BeZnCd4S6 (Cm) by DFT-r2SCAN => energy of formation -0.91 eV per atom
Zn₂Cd₃S₂Te₃ (Imm2) by DFT-PBEsol => energy of formation -0.49 eV per atom
Sc₂Se₂Te (Immm) by DFT-PBEsol => energy of formation -1.53 eV per atom
Mg2NiIr (Fm-3m) by revTPSS => energy of formation -0.16 eV per atom
ScInSe₃ (P2₁/m) by r²SCAN+D3(BJ)+SOC => energy of formation -1.31 eV per atom
AgBiSTe (R3m) by vdW-DF3-opt2 (remark: doubtful: it includes the strain energy of another functional's geometry) => energy of formation -0.22 eV per atom
LaLu₃S₈ (P1) by DFT-r2SCAN => energy of formation -1.97 eV per atom
W₃Mo₃Al₂ (Pmm2) by DFT (LDA) (remark: doubtful: it includes the strain energy of another functional's geometry) => energy of formation -0.16 eV per atom
gallium(III) antimonide (GaSb) (P4₂/mnm) by DFT (LDA) => energy of formation -0.06 eV per atom [experiment: GaSb (F-43m): formation enthalpy = -41.8 kJ/mol (298 K)]
AgIn2 (P4/nmm) by vdW-DF-C09 (remark: doubtful: it includes the strain energy of another functional's geometry) => energy of formation 0.01 eV per atom
CaZnAgSi2 (I-4m2) by DFT-PBEsol => energy of formation -0.36 eV per atom
CrNi5 (P4/mmm) by MACE-MPA-0 (machine-learned potential) => energy of formation 0.02 eV per atom